stibnite (antimony trisulfide), K_Sb, on the 4c site with 6 S neighbours at a mean 2.84 Å
functional: r2SCAN+rVV10
d_NN(K–S) at q = 0: 2.96 Å
displacement of K from the lattice site in charge state 0: 0.73 Å
d_NN(K–S) at q = -2: 3.01 Å
displacement of K from the lattice site in charge state -2: 0.55 Å